Crystal, Symmetry, Case, Method, Lowest Γ-point phonon frequency excluding acoustic modes (imaginary reported as negative) [cm^-1]
Sn3Zn3Pt10, "Amm2, No. 38", -, SevenNet-0 (machine-learned potential), -25.63
Ga2InAs3, "I-4m2, No. 119", -0.8% biaxial strain in the (001) plane, CHGNet 0.3.0 (machine-learned potential), 33.19
CsCl-type RbBr, -, +1.5% uniaxial strain along [110], DFT-PBE, 55.16
Zn3Sb2P4, "P-43m, No. 215", -, MACE-MPA-0 (machine-learned potential), 54.57